Task: estimate the DFT-LDA result for hexagonal ordered Ba0.5Sr0.5ZrTe3 [P-6m2].
Answer: density of states within about 0.2 eV of the Fermi level 0.415 states/eV per atom

Q: What does r2SCAN meta-GGA give for B27 FeB (nonmagnetic calculation)?
A: The density of states within about 0.2 eV of the Fermi level is 0.900 states/eV per atom.

Q: What does PBE+rVV10L give for tetragonal Ni3CoGe2Si2 [P4mm] (-1.6% uniaxial deformation along [001])?
A: The density of states within about 0.2 eV of the Fermi level is 0.227 states/eV per atom.

Task: estimate the DFT (PBEsol) result for monoclinic MoWN3F3 [Cm] (+2.4% (100) biaxial strain, out-of-plane dimension fixed).
Answer: density of states within about 0.2 eV of the Fermi level 0.395 states/eV per atom, energy relative to the unstrained cell 12.65 meV/atom and mean in-plane stress, positive in tension 5.578 GPa

Task: estimate the r2SCAN meta-GGA result for tetragonal Mn-Fe-Ni compound MnFeNi6 [P4/mmm].
Answer: density of states within about 0.2 eV of the Fermi level 0.491 states/eV per atom, spin polarisation near the Fermi level -45.08 % and largest spin moment on one atom 3.677 μB

Task: estimate the DFT (PBE) result for monoclinic ordered Mn2Ga0.5Al0.5B2 [C2/m] ((010) plane strained biaxially by +1%).
Answer: density of states within about 0.2 eV of the Fermi level 0.550 states/eV per atom, spin polarisation near the Fermi level 26.77 %, largest spin moment on one atom 0.465 μB, energy relative to the unstrained cell 2.358 meV/atom and mean in-plane stress, positive in tension 4.654 GPa

Q: What does DFT (PBE) give for tetragonal lutetium telluride (LuTe2) [P4/nmm]?
A: The density of states within about 0.2 eV of the Fermi level is 0.167 states/eV per atom.

Q: What does r2SCAN meta-GGA give for trigonal ReZrS3Te [P3m1] ((0001) plane strained biaxially by -1.2%)?
A: The density of states within about 0.2 eV of the Fermi level is 0.868 states/eV per atom.

Q: What does DFT (PBEsol) give for orthorhombic Ru-Ir-Cu-Al compound RuIrCu2Al5 [Pmm2]?
A: The density of states within about 0.2 eV of the Fermi level is 0.662 states/eV per atom, the spin polarisation near the Fermi level is -19.31 % and the largest spin moment on one atom is 0.531 μB.

Q: What does r2SCAN meta-GGA give for monoclinic silver copper germanide (AgCu2Ge) [Pm] (uniaxial ε_[010] = -4.5%, ε_⊥ = 0)?
A: The density of states within about 0.2 eV of the Fermi level is 0.247 states/eV per atom and the uniaxial stress, positive in tension is -9.383 GPa.

Task: estimate the DFT (PBEsol) result for hexagonal Li6CS [P-6m2].
Answer: density of states within about 0.2 eV of the Fermi level 0.109 states/eV per atom

Task: estimate the r2SCAN meta-GGA result for orthorhombic hafnium titanium niobium silicide (HfTi2NbSi4) [Pmmm] ((001) plane strained biaxially by -2.4%).
Answer: density of states within about 0.2 eV of the Fermi level 0.524 states/eV per atom, energy relative to the unstrained cell 9.525 meV/atom and mean in-plane stress, positive in tension -3.982 GPa

Q: What does SCAN give for AlBSb2 [R3m] (+2.25% biaxial strain in the (0001) plane) (remark: doubtful: the average over energy may be far from the value at the Fermi level itself, and can even change the other way)?
A: The density of states within about 0.2 eV of the Fermi level is 0.029 states/eV per atom.

Task: estimate the DFT (PBEsol) result for monoclinic platinum palladium silicide (PtPdSi2) [P2_1/m] ((001) plane strained biaxially by -2%).
Answer: density of states within about 0.2 eV of the Fermi level 0.247 states/eV per atom, energy relative to the unstrained cell 10.01 meV/atom and mean in-plane stress, positive in tension -5.638 GPa

Task: estimate the r2SCAN+rVV10 result for cubic ordered Na0.5Rb0.5Au [Fm-3m].
Answer: density of states within about 0.2 eV of the Fermi level 0.064 states/eV per atom

Task: estimate the GFN1-xTB (tight binding) result for a free-standing 2D crystal of ordered NbMo0.5W0.5S4 (biaxially strained in plane by -1%).
Answer: density of states within about 0.2 eV of the Fermi level 0.722 states/eV per atom, energy relative to the unstrained cell 1.693 meV/atom and mean in-plane stress, positive in tension -1.013 N/m

Task: estimate the DFT (PBE) result for orthorhombic ordered Ta0.5Nb0.5P [Pmma].
Answer: density of states within about 0.2 eV of the Fermi level 0.600 states/eV per atom

Task: estimate the DFT (PBEsol) result for monoclinic osmium lithium silicide (Os4Li3Si3) [C2/m] (remark: doubtful: the average over energy may be far from the value at the Fermi level itself, and can even change the other way).
Answer: density of states within about 0.2 eV of the Fermi level 0.551 states/eV per atom

Task: estimate the r2SCAN meta-GGA result for cubic nickel zinc silicide (Ni2ZnSi) [Fm-3m] (lattice parameters set to Ni2ZnGe values).
Answer: density of states within about 0.2 eV of the Fermi level 0.444 states/eV per atom, mean Fermi velocity 6.897 10⁵ m/s, shear modulus (Hill average) 39.94 GPa, Young's modulus (Hill average) 110.0 GPa, elastic constant C11 173.2 GPa and elastic constant C12 136.3 GPa

Task: estimate the WC result for cubic ZrO (remark: doubtful).
Answer: density of states within about 0.2 eV of the Fermi level 0.439 states/eV per atom

Task: estimate the DFT (PBE) result for tetragonal Ni6SbTe2 [I4mm] (under +3.38% shear between [001] and [100]).
Answer: density of states within about 0.2 eV of the Fermi level 0.713 states/eV per atom

Task: estimate the rev-vdW-DF2 result for cubic Ir-Ga compound Ir3Ga [Pm-3m].
Answer: density of states within about 0.2 eV of the Fermi level 1.162 states/eV per atom, mean Fermi velocity 2.915 10⁵ m/s, shear modulus (Hill average) 86.90 GPa, Young's modulus (Hill average) 236.6 GPa, elastic constant C11 344.6 GPa and elastic constant C12 253.5 GPa

Task: estimate the DFT (PBE) result for trigonal GaGe2SbTe5 [P3m1] ((0001) plane strained biaxially by +0.75%) (remark: doubtful).
Answer: density of states within about 0.2 eV of the Fermi level 0.258 states/eV per atom

Q: What does WC give for tetragonal Au-Pb compound AuPb2 [I4/mcm]?
A: The density of states within about 0.2 eV of the Fermi level is 0.382 states/eV per atom.